[optB88-vdW//r2SCAN+rVV10] product state of O-H* + Ru(dmpd)2 → O-Ru(dmpd)* + Hdmpd on amorphous Ta₂O₅ with 4.7 OH per nm², reaction Ru(dmpd)* + H2 → RuH* + Hdmpd, 1.27 nm² cell (remark: not checked against measurements; one patch of a glass that a learned potential made; the precursor's own reaction is doubtful; the reference surface relaxed to a lower form; the slab has a lower form): energy change of reaction from isolated reactants to adsorbed products = -0.18 eV, energy of the separated products relative to the separated reactants = 2.94 eV, energy of the separated products relative to the separated reactants, with surface annealing = 2.40 eV, reaction energy for desorption of the gaseous product = 3.12 eV
[rev-vdW-DF2//r2SCAN+rVV10] Ru(0001), with a quarter layer of O in hcp hollows (2×2), reaction HfCl4 → HfCl3* + Cl* at a full inhibitor layer of butanethiol (bound by BuSH → C4H9S* + ½ H2; 5.7 per nm²), 1.76 nm² cell (remark: not checked against measurements; the inhibitors move aside, over an unknown barrier): energy change of reaction from isolated reactants to adsorbed products = 1.74 eV
[RPBE//r2SCAN+rVV10] clean TiN(100), reaction C4H10O3P* + H2O → BuPO3H2 + OH* at a full inhibitor layer of butylphosphonic acid (bound by BuPO3H2 → PC4H10O3* + ½ H2; 5.6 per nm²), 1.78 nm² cell (remark: r2SCAN+rVV10 missed its lab check on layers' densities and losses): energy change of reaction from isolated reactants to adsorbed products = 1.89 eV, energy of the separated products relative to the separated reactants = -1.01 eV, reaction energy for desorption of the gaseous product = -2.90 eV
[optB88-vdW//r2SCAN+rVV10] (2×1)-O/W(110) with 1/2 ML of O at 3-fold sites, reaction Hf(NMe2)4 → C8H23HfN4* + H* (by C-H scission, on the surface's metal atoms; Hf(NMe2)4 = tetrakis(dimethylamido)hafnium) at a full inhibitor layer of butanethiol (bound by BuSH → C4H9S* + ½ H2; 5.3 per nm²), less one molecule per cell,, 1.70 nm² cell (remark: not checked against measurements; a product has no bond to the surface, and might desorb; the reference layer relaxed to a lower form): energy change of reaction from isolated reactants to adsorbed products = 0.14 eV